First-principles data

compound  symmetry  case  theory  result
NiHfY(100)  P4/nmm  13.3 Å thick film  r²SCAN+rVV10  N(E) within ~0.2 eV of E_F 1.015 states/eV per atom
ZrAsS(100)  Immm  8.9 Å thick film  DFT-HSE06  E_vac − E_F 4.14 eV